Simulation summary

Task: estimate the SG4 result for TaCo2Cu [P4/mmm].
Answer: in-plane ρλ product 33.04 10⁻¹⁶ Ω m² and ρ0λ along c 38.72 10⁻¹⁶ Ω m²